{"compound": "HgBeS2", "space_group": "I-42d", "system": "at 300 K", "method": "r²SCAN", "ω at 50% κ_ph accumulation [cm-1]": 37, "ω at 90% κ_ph accumulation [cm-1]": 193}
{"compound": "ZnBeSe2", "space_group": "Pmn21", "system": "at 300 K", "method": "r²SCAN", "ω at 50% κ_ph accumulation [cm-1]": 51, "ω at 90% κ_ph accumulation [cm-1]": 133}
{"compound": "Ba2Sc2O5", "space_group": "Pbam", "system": "at 600 kelvin", "method": "r²SCAN", "ω at 50% κ_ph accumulation [cm-1]": 60, "ω at 90% κ_ph accumulation [cm-1]": 343}
{"compound": "Sr2GaNbO6", "space_group": "C2/m", "system": "at 300 kelvin", "method": "r²SCAN", "ω at 50% κ_ph accumulation [cm-1]": 121, "ω at 90% κ_ph accumulation [cm-1]": 344}
{"compound": "CoAs2O4", "space_group": "P42/m", "system": "at 600 kelvin", "method": "r2SCAN+U", "ω at 50% κ_ph accumulation [cm-1]": 48, "ω at 90% κ_ph accumulation [cm-1]": 230}
{"compound": "ZnMnTe2", "space_group": "R3m", "system": "at 300 kelvin", "method": "r2SCAN+rVV10", "ω at 50% κ_ph accumulation [cm-1]": 29, "ω at 90% κ_ph accumulation [cm-1]": 66}
{"compound": "CoO (cobalt(II) oxide)", "space_group": "R-3m", "system": "at 600 kelvin", "method": "r2SCAN+U", "ω at 50% κ_ph accumulation [cm-1]": 120, "ω at 90% κ_ph accumulation [cm-1]": 285}
{"compound": "Tl2Nb6VCl18", "space_group": "R-3", "system": "at 600 kelvin", "method": "r2SCAN+U", "ω at 50% κ_ph accumulation [cm-1]": 62, "ω at 90% κ_ph accumulation [cm-1]": 229}
{"compound": "Sr5Ge2N6", "space_group": "C2/c", "system": "at 300 K", "method": "r²SCAN", "ω at 50% κ_ph accumulation [cm-1]": 97, "ω at 90% κ_ph accumulation [cm-1]": 407}
{"compound": "Ni2FeTaO6", "space_group": "R3", "system": "at 600 kelvin", "method": "r2SCAN+U", "ω at 50% κ_ph accumulation [cm-1]": 66, "ω at 90% κ_ph accumulation [cm-1]": 182}
{"compound": "CuZn2F8", "space_group": "C2/m", "system": "at 300 kelvin", "method": "r²SCAN", "ω at 50% κ_ph accumulation [cm-1]": 54, "ω at 90% κ_ph accumulation [cm-1]": 255}
{"compound": "Sr2FeAlO6", "space_group": "P4/mmm", "system": "at 300 K", "method": "r2SCAN+U", "ω at 50% κ_ph accumulation [cm-1]": 98, "ω at 90% κ_ph accumulation [cm-1]": 347}